First-principles data

compound & case & theory & remark & smallest-magnitude principal value of the ⁶⁷Zn hyperfine tensor [MHz] & ⁶⁷Zn HFC tensor eigenvalue of intermediate magnitude [MHz] & ⁶⁷Zn HFC tensor eigenvalue of greatest magnitude [MHz] \\
\hline
B4 zinc oxide & Tc substitutional on Zn, charge +3, spin 1, about C3v symmetry, nucleus: Zn with 4 O at 1.95 to 2.09 Å, 3.45 Å from the atom with the most spin, mean of 3 alike & HSE06 & the isotropic part lacks core polarization & 2.41 & 2.53 & 3.65 \\
gallium monophosphide & V$_{P}$-Zn$_{Ga}$ associate, charge +1, spin 1/2, about C3v symmetry, nucleus: Zn with 3 P at 2.30 Å, part of the defect, 4.32 Å from the atom with the most spin & HSE06 & this charge is never the stable one; the isotropic part lacks core polarization & 0.81 & 0.81 & 4.06 \\
β-gallium sesquioxide & Zn$_{Ga}$-F$_{O}$ associate, charge +1, spin 1/2, on the Ga site with 4 O at a mean 1.84 Å and the O site with 3 Ga at a mean 1.91 Å, about C1 symmetry, nucleus: Zn with 3 O at 1.86 to 1.96 Å and 1 F at 2.02 Å, part of the defect, 1.96 Å from the atom with the most spin & HSE06 & the isotropic part lacks core polarization & -10.3 & -10.8 & -13.6 \\